| formula | symmetry | system | functional | remark | result | lab value |
|---|---|---|---|---|---|---|
| ferroelectric RbH<sub>2</sub>PO<sub>4</sub> | - | - | hybrid DFT (HSE06) | - | computed energy gap 7.00 eV | - |
| ScHoS<sub>3</sub> | R32 | - | DFT (r2SCAN) | - | mass density 4.41 g cm⁻³; formation energy with respect to competing phases 41 meV atom⁻¹ | - |
| SrLaScO4 | Cmc21 | - | r2SCAN+U | - | enthalpy of formation -3.64 eV/atom | - |
| BaPtBiF | P4/nmm | - | DFT (r2SCAN) | - | computed energy gap 0.00 eV | - |
| IrSi<sub>3</sub>P<sub>3</sub> | Cm | - | r2SCAN+rVV10 | - | enthalpy of formation -0.53 eV/atom | - |
| NaLiS | P4/nmm | - | hybrid DFT (HSE06) | - | computed lowest direct bandgap 4.28 eV | - |
| Mg₃TeSeS | P2₁, monoclinic | - | r2SCAN+rVV10 | - | magnetic moment per atom 0.00 μB per atom | - |
| NiThP | I4<sub>1</sub>md | - | DFT (r2SCAN) | - | V/N 18.3 Å³ per atom | - |
| BeLiP | P4/nmm | - | AFQMC on cohesion (against r2SCAN+rVV10) | - | AFQMC correction to the cohesive energy -0.11 eV/atom | - |
| LuOCl | P4/nmm | - | DFT (r2SCAN) | - | ε<sub>elec</sub> from r2SCAN 4.04 | - |
| VTiScH<sub>7</sub> | Cmcm | - | DFT (r2SCAN) | - | magnetic moment per atom 0.00 μB per atom | - |
| KB5C | P4/mmm | - | DFT (r2SCAN) | - | magnetic moment per atom 0.00 μB per atom | - |
| CoCsBr<sub>3</sub> | P6<sub>3</sub>/mmc | - | PBEsol+U, of the electrons alone, at long wavelengths | - | optical refractive index 1.956; birefringence Δn 0.118 | - |
| Re<sub>2</sub>Ta<sub>3</sub>GeSi<sub>2</sub> | Cmcm | - | DFT (r2SCAN) | - | V/N 15.6 Å³ per atom | - |
| Co<sub>2</sub>Se<sub>3</sub>S<sub>12</sub> | R3 | - | DFT (PBE) | - | computed lowest direct bandgap 1.08 eV | - |
| γ-CuBr | F-43m | compare: mixture | BEEF-vdW | relaxed again to a volume 11% larger than its try's | energy of formation ΔE<sub>f</sub> at the BEEF-vdW level -0.274 eV/atom; σ(ΔE<sub>f</sub>) over the BEEF-vdW ensemble 0.137 eV/atom; spread in the energy relative to the mixture of competing phases 58 meV atom⁻¹; fraction of the ensemble in which it is lower in energy than the mixture of competing phases 23 % | formation enthalpy -105 kJ/mol (single crystal, 298.15 K) |
| U<sub>2</sub>O<sub>3</sub>Cl<sub>4</sub> | C2/m | - | r2SCAN+rVV10 | - | computed lowest direct bandgap 1.35 eV | - |
| Lu<sub>2</sub>I<sub>3</sub>Cl<sub>3</sub> | R32 | - | hybrid DFT (HSE06) | - | computed lowest direct bandgap 4.43 eV | - |
| AuMn<sub>3</sub>O<sub>6</sub> | P2/m | - | r2SCAN+U | - | magnetic moment per atom 1.00 μB per atom | - |
| NaAsTe<sub>2</sub> | R-3m | - | DFT (r2SCAN) | the crystal is unstable | energy release (−ΔE) on reactive uptake of O<sub>2</sub> 5.89 eV per molecule | - |
| Bi2ZnTiO6 | Amm2 | - | HSE06+D3 | - | V/N 13.1 Å³ per atom | - |
| Cr<sub>5</sub>O<sub>9</sub>Cl<sub>6</sub> | Pm | - | r2SCAN+rVV10 | - | computed energy gap 1.72 eV | - |
| MnTeO4 | I41md | - | r2SCAN+U | - | enthalpy of formation -1.47 eV/atom | - |
| α-NaSbS<sub>2</sub> | - | - | DFT (r2SCAN) | - | mass density 3.56 g cm⁻³; formation energy with respect to competing phases -58 meV atom⁻¹; cohesive energy 3.19 eV/atom | NaSbS2 (β, NaCl type, high-temperature modification, Fm-3m): density 3.6 g/cm³ (X-ray density) |